DFT results

* Co4FePd in Cm, No. 8: r2SCAN (remark: doubtful: it includes the strain energy of another functional's geometry) ΔE_f 0.05 eV/atom
* MgPdPtGe2 in I-4m2: PBEsol N(E) within ~0.2 eV of E_F 0.404 states/eV per atom
* Mg3MoN4 in Pmn2_1, No. 31, (010) plane strained biaxially by +1.5%: PBEsol+DMFT largest long-lived d-shell local moment in the paramagnetic state 0.041 μB, highest instantaneous on-site magnetic moment of the d electrons 1.651 μB
* Hf2S6V in R-3, No. 148, external pressure of 1 GPa: r²SCAN+D3(BJ) magnetization M 0.11 μB per atom
* Ca2PtRhSi2 in P2_1/m, No. 11: r2SCAN lattice parameter along the a axis 7.250 angstrom, lattice parameter b 4.047 angstrom, unit cell dimension c 8.103 angstrom, volumetric mass density 6.066 g/cm^3, mean nearest-neighbour distance 2.634 angstrom, conventional-cell β 90.03 °
* Al2C2CrTa3 in P3m1, No. 156, (0001) plane strained biaxially by +1%: SevenNet-l3i5 (machine-learned potential) elastic strain energy 2.563 meV per atom, average in-plane stress (tensile positive) 2.941 GPa
* AgCu8NiPt2 in P2/m, No. 10: EAM (force field) bulk modulus B 128 GPa
* CrMnO8Sb2 in Cmmm, No. 65: TM N(E) within ~0.4 eV of E_F 0.132 states/eV per atom, spin polarisation near the Fermi level 78.46 %, largest local magnetic moment (spin contribution) 3.604 μB